DFT results

With r²SCAN on r²SCAN+rVV10 geometries, we obtain for a surface Rh atom (bonded to 9 Rh, and to C of the adsorbate; 0.1 Å above the adsorbate-free surface's top heavy atom; one of 6 alike) beside reacted Mo(CO)6 (split into C4MoO4 (on Rh) and 2 × CO (on Rh)) on clean Rh(111) surface (adsorbate coverage of 1.01 per nm²) (remark: other products may be lower) a ground-state QTAIM charge of Rh of 0.06 e, a Rh Bader charge (core-hole state, incl. hole charge) of -0.07 e and a spread of the Rh 3d5/2 initial-state shifts across like atoms (highest minus lowest) of 0.14 eV.